Calculated properties

[PBE+D3] AsSbSe2Te, 2D sheet, two layers, parallel, Se over Se (remark: doubtful): electron affinity = 4.68 eV
[LDA] PtSSe, 2D sheet (remark: doubtful): electron affinity = 5.09 eV
[PBE+D3(BJ)] Al2TeSe, sheet, two layers, turned 180°, Se over a hollow (remark: doubtful): electron affinity = 3.68 eV
[PBE+D3(BJ)] Bi2Se3, sheet: electron affinity = 4.98 eV
[r2SCAN+D3(BJ)] WSTe, sheet (remark: doubtful): electron affinity = 3.07 eV
[rev-vdW-DF2] InSe, 2D sheet: electron affinity = 4.74 eV
[PW91] WS2, 2D sheet, two layers, parallel, S over S: electron affinity = 3.90 eV
[r2SCAN+rVV10] MoTe2, 2D sheet, two layers, parallel, Te over a hollow (remark: doubtful): electron affinity = 3.86 eV